Substitutional Sb on the Ga site (Sb_Ga) in hexagonal GaYO3 (space group P6_3cm) (substituted fraction x = 1/6) was studied in HSE12, where its theoretical maximum bandgap in the neighbourhood of the Fermi energy equals 3.557 eV and its theoretical energy gap between occupied and unoccupied states equals 3.557 eV.
Within vdW-DF3-opt1, the (100) surface of CaPdGa2Ge (space group I4mm) (6.2 Å film) is found to have a theoretical bandgap energy of 0.00 eV.
Within r2SCAN+rVV10, Pt6FeV2 (10-10) (space group P-62m) (19.1 Å thick film) (remark: not the ground state) is found to have a theoretical bandgap energy of 0.00 eV.
Within GAM, LiBaGaP2 (space group C2/m) is found to have a hole effective mass (harmonic mean over directions) of 0.370 m₀.
Within r²SCAN, ordered K0.5Na0.5CuTe (11-20) (space group P-3m1) (4.4 Å thick film) is found to have a conduction band minimum below the vacuum level of 1.86 eV.
Substitutional Cd on the Ga site (Cd_Ga) in Ga3PdMg2 (space group P6_3/mmc) (substituted fraction x = 1/18) was studied in r2SCAN+rVV10, where its substitutional energy equals 0.48 eV.
Within r²SCAN, YZnSn (space group P63/mmc) is found to have an a of 4.453 Å and a cell length c of 16.18 Å.
Hf at a substitutional site (Hf_Co) in fcc cobalt (12.5% Hf-doped) was studied in LDA (VWN), where its electronic density of states near the Fermi level (within about 0.4 eV) equals 1.344 states/eV per atom, its electron spin polarization in an energy window around E_F equals -47.80 %, its total spin magnetic moment of the cell equals 8.975 μ_B and its largest atomic spin magnetic moment equals 1.690 μ_B.